Simulation summary

At the RPBE on rescaled rev-vdW-DF2 geometries level, Zn in place of one Si atom 4.5 Å below the Si-terminated hexagonal MoSi2(10-11) surface (remark: the same calculation in rev-vdW-DF2 missed its lab check on pure metals) shows a substitution energy of Zn for Si relative to bulk Zn and bulk Si of 0.96 eV.
According to BEEF-vdW on rescaled rev-vdW-DF2 geometries, the Cu_Si defect 0.3 Å beneath the Ni/Si-terminated (111) surface of NiSi (cell edges b₀ < a₀ < c₀) (remark: the same calculation in rev-vdW-DF2 missed its lab check on pure metals) has a substitution energy of Cu for Si relative to bulk Cu and bulk Si of 0.88 eV and a segregation energy ΔE_seg referenced to a like site 4.9 Å beneath the surface (negative values favour this site) of -0.23 eV.
At the BEEF-vdW on rescaled rev-vdW-DF2 geometries level, Cu in place of one Mo atom in the top plane of the Mo(110) surface (remark: the same calculation in rev-vdW-DF2 missed its lab check on pure metals) shows a substitution energy of Cu for Mo relative to bulk Cu and bulk Mo of 0.08 eV and a segregation energy ΔE_seg referenced to a like site 4.4 Å beneath the surface (negative values favour this site) of -1.00 eV.
At the RPBE on rescaled rev-vdW-DF2 geometries level, As in place of one Ni atom 3.8 Å below the Si-terminated NiSi2(111) surface (remark: the same calculation in rev-vdW-DF2 missed its lab check on pure metals) shows a substitution energy of As for Ni (As referenced to gas-phase AsH3 minus 3/2 H2, Ni to ferromagnetic bulk Ni) of 3.62 eV.